Within PBEsol, CaNiGa6 in P4/mmm is found to have a density of states within about 0.4 eV of the Fermi energy of 0.277 states/eV per atom.
The point defect Se_O (3-fold site) in CdSnO3 in Pnma (with 8.33% selenium) was studied in PBEsol, where its calculated occupied-unoccupied gap equals 0.137 eV.
PbSe (11-20) in P63/mmc (4.2 Å thick film) was studied in BLYP, where its E_vac − E_VBM equals 4.60 eV.
Within HSE06, ordered HfTa0.5Nb0.5Ge (0 0 1) in Immm (7.3 Å thick film) is found to have an E_vac − EF of 3.19 eV.
Within LDA, Ni2Cu3Ag3Al2 in Pm (remark: doubtful: it includes the strain energy of another functional's geometry) is found to have a mixing energy relative to NiCu3Al and NiAg3Al in the R3m structure of 27.30 meV atom⁻¹.
The neutral point defect V_Hf in HfCo5 in F-43m (24-atom simulation cell) was studied in PBEsol+DMFT, where its max. long-lived d moment (PM state) equals 1.509 μ_B and its instantaneous d-shell moment (maximum over sites) equals 1.848 μ_B.
Within LDA, the neutral point defect As_i in ordered In0.4Al0.6P0.2As0.8 in I-4m2 (30-atom cell, chemical potentials of the pure elements) (remark: doubtful: it includes the strain energy of another functional's geometry) is found to have an E_f of 2.44 eV.
CaBiS2Br (0 1 0) in C2/m (4.0 Å thick film) was studied in r²SCAN+D3(BJ)+SOC (remark: doubtful: it includes the strain energy of another functional's geometry), where its surface energy σ equals 0.42 J/m^2.
Within r²SCAN, the (001) surface of Ra2GeO4 in I4/mmm (20.0 Å film) is found to have an E_vac − E_VBM of 2.81 eV.
Ba2AgSbO6 (1 0 0) in I4/m (8.4 Å thick film) was studied in r²SCAN+D4, where its E_vac − E_VBM equals 5.80 eV.
Within r²SCAN, the neutral point defect V_Sc (12-fold site) in Sc4O in Pm-3m (35-atom simulation cell) is found to have an average outward relaxation of the first-neighbor shell around the defect of -0.012 Å and a largest atomic shift in the host crystal of 0.164 Å.
Within HSE06, TiSi2C3 (1 0 0) in Imm2 (9.4 Å thick film) is found to have a calculated Eg^dir of 1.761 eV.
The (110) surface of In2Ge in Fm-3m (7.2 Å film) was studied in r²SCAN, where its surface energy σ equals 0.41 J/m^2.
Ag3Al (0 0 1) in C2/c (9.4 Å thick film) was studied in PBEsol (remark: doubtful), where its density of states within about 0.2 eV of the Fermi energy equals 0.340 states/eV per atom.
Within SevenNet-0 (machine-learned potential), the neutral point defect V_Cs (site 3 of 3) in ordered Cs1.5Rb0.5S in P-4m2 (24-atom cell, chemical potentials of the pure elements) is found to have an E_f of 1.84 eV.
Pt3Ni (11-20) in R-3m (5.4 Å thick film) was studied in HSE06, where its calculated electronic band gap equals 0.00 eV.
Within rVV10, the point defect Bi_Si (site 2 of 2) in CaSi3 in I4/mmm (on 1 of 48 sublattice sites) (remark: doubtful: it includes the strain energy of another functional's geometry) is found to have a substitution energy E_sub of 0.79 eV.
Within r²SCAN+rVV10, the point defect Zr_Ti in TiRhCo4 in F-43m (on 1 of 4 sublattice sites) (remark: doubtful) is found to have a substitution energy E_sub of -0.14 eV.
ordered Na1.5Li0.5MnBr2Cl2 in Pm was studied in r²SCAN, where its ΔHf equals -1.77 eV/atom.
The neutral point defect V_Pd in PdAu7 in Fm-3m (Pd-rich environment, 32 atoms per supercell) was studied in TM (remark: doubtful: it includes the strain energy of another functional's geometry), where its E_f equals 1.49 eV.
The neutral point defect V_In (site 2 of 2) in ordered In0.6Al0.4N in Imm2 (30-atom simulation cell) was studied in PBEsol, where its total spin magnetic moment of the cell equals 3 μ_B and its largest on-site spin moment equals 0.550 μ_B.
Within PET-OMat-S (machine-learned potential), SrTiB4 in Cmmm is found to have a mean atomic volume of 10.9 A^3/atom.
Within LDA, La2NiZnO6 (11-20) in R-3 (5.5 Å thick film) is found to have an electron affinity of 6.04 eV.
Within r²SCAN, the neutral point defect V_Pd (site 1 of 2) in TiPd3 in I4/mmm (Pd-rich environment, 32 atoms per supercell) is found to have an E_f of 1.71 eV.
Within PET-OMat-S (machine-learned potential), the point defect S_P in ordered Ba2AuAs0.5P0.5 in P2/m (on 1 of 4 sublattice sites) is found to have a substitution energy E_sub of -2.08 eV.
Within r²SCAN, Ti4SnPN2 (11-20) in P-6m2 (4.7 Å thick film) is found to have a surface energy σ of 1.76 J/m^2.
K4TlInCl6 in C2/m was studied in LDA, where its mean atomic volume equals 28.9 A^3/atom.
The (11-20) surface of CuH in P63mc (8.5 Å film) was studied in HSE06, where its E_vac − E_VBM equals 5.24 eV.
Within rev-vdW-DF2, a sheet of Sn2PtS6 in C2/m (layer number N = 1) is found to have a ΔHf of -0.45 eV/atom.
Within HSE06, ordered Ga0.5Al0.5Cl2 (0 0 1) in P21/c (14.1 Å thick film) is found to have a calculated electronic band gap of 5.32 eV.
Within MS-PBEl, the point defect Ag_Ir in BaIrNiCu in R3m (on 1 of 8 sublattice sites) (remark: doubtful: it includes the strain energy of another functional's geometry) is found to have a substitution energy E_sub of 0.12 eV.
Within WC, the (110) surface of SrSc4Ni5 in P4/mmm (6.8 Å film) (remark: doubtful: it includes the strain energy of another functional's geometry) is found to have a surface energy σ of 1.39 J/m^2.